First-principles data

the gas-phase protolysis In(CH3)F2 + HF → InF3 + CH4 was studied in transition-state theory with Eckart tunneling on PBE0-D3(BJ)//ωB97X-D3(BJ) (remark: the same calculation in ωB97M-V missed its lab check on rates), where its log₁₀ of the rate coefficient in cm³ molecule⁻¹ s⁻¹ at 100 °C in the high-pressure limit equals -20.8, its log₁₀ of the rate coefficient in cm³ molecule⁻¹ s⁻¹ at 200 °C in the high-pressure limit equals -19.3, its log₁₀ of the rate coefficient in cm³ molecule⁻¹ s⁻¹ at 300 °C in the high-pressure limit equals -18.2 and its log₁₀ of the rate coefficient in cm³ molecule⁻¹ s⁻¹ at 400 °C in the high-pressure limit equals -17.4.

Within rev-vdW-DF2//r²SCAN+rVV10, the etch step Br2(g) → Br (on 1 Ge) + Br (on 1 O) (Br2 breaking its Br-Br bond) on adsorbate-free rutile GeO2(110) (1.07 nm² supercell) (remark: not checked against measurements; sensitive to the slab's thickness) is found to have an adsorption energy of the pre-reaction complex (negative if exothermic) of -0.70 eV and a reaction energy from separated reactants to product of -0.31 eV.

Within HSE06 on r²SCAN geometries, a Ga atom (with a share of the trapped electrons; neighbours O at 1.83, 1.89 and 1.96 Å; nearest metal Zn at 2.55 Å; 1.4 Å from the defect) at an O vacancy (charge 0; the missing O was bonded to 1 Ga and 3 Zn; nearest metals Ga at 1.4 Å, Zn at 1.6 Å, Zn at 2.2 Å, Zn at 2.3 Å and Zn at 3.2 Å) in amorphous Ga-Zn oxide (Ga:Zn = 1:2) (remark: such values missed their lab check; a learned potential made the glass) is found to have a ⁷¹Ga C_Q of 23.9 MHz and an electric field gradient asymmetry parameter of 0.80.

Within LAK on r²SCAN geometries, an O atom (bonded to 2 In, 1 Ga and 1 Zn at 1.98 to 2.23 Å) in amorphous In-Ga-Zn oxide (In:Ga:Zn = 3:1:1) (defect-free, quenched sample 7) (remark: such values missed their lab check; a learned potential made the glass) is found to have a ¹⁷O quadrupole coupling C_Q (eQV_zz/h) of -3.34 MHz.

A Pt_Si center in zinc-blende SiC (μ_tot(q = 0) = 2 μB, μ_tot(q = -1) = 3 μB) was studied in DFT-HSE06 (remark: the spin is unsure), where its ΔQ in the one-dimensional configuration coordinate diagram (0/-1) equals 0.75 amu^½ Å and its largest single-atom relaxation between charge states 0 and -1 equals 0.06 angstrom.

A Mg_Zn-Zn_Ga pair in monoclinic indium gallium zinc oxide InGaZnO4 in P2/m, no. 10 (ordered cation arrangement, net magnetization 1 μB (q = 0), 0 μB (q = -1)) was studied in DD-r²SCAN + one-dimensional multiphonon theory with HSE06 coupling (remark: the carrier changes its orbital on the way; other routes probably dominate; such values missed their lab check badly, and real capture can be far faster), where its electron trapping cross-section at 300 K, direct multiphonon mechanism, trap charge 0 before capture equals 6.2e-23 cm².

Within DFT-HSE06, a Fe_i center in alpha-GaN (q = +3, spin state 2S = 5) is found to have an interatomic separation r(Fe-N) for the 3 N atoms closest to Fe of 1.94 angstrom, a stretching force constant between iron and each of its 3 nearest nitrogen atoms of 9.0 eV/Å², an interatomic separation r(Fe-Ga) for the 3 Ga atoms closest to Fe of 2.43 angstrom, a stretching force constant between iron and each of its 3 nearest gallium atoms of 8.4 eV/Å², an interatomic distance r between Fe and its 4th–6th closest Ga atoms of 2.53 angstrom and a bond-stretching force constant k between Fe and its 4th through 6th closest Ga atoms of 6.6 eV/Å².

Within RPBE//rev-vdW-DF2, SiH3N(CH3)2 on Ni/Si-terminated NiSi(111) with 8.6 preadsorbed CO per nm² (1.16 nm² surface supercell) (remark: the same calculation in rev-vdW-DF2 missed its lab check on clean surfaces; the surface itself rearranges; an adsorbed state may be short-lived; it may split as it lands; it binds differently on the clean surface) is found to have a change in adsorbate binding energy from the clean surface (positive = weakened, negative = strengthened) of 0.45 eV.